First-principles data

* rutile-phase TiO₂, (101) film coherently strained to WO₂, space group P1, axes of the ideal rutile cell: GGA-PBEsol (remark: not checked against measurements) unit cell parameter a 4.674 Å, lattice parameter b 4.890 Å, lattice parameter c 2.907 Å, V_f.u. 33.19 Å^3, max(abs(α − 90°), abs(β − 90°), abs(γ − 90°)) 2.7 °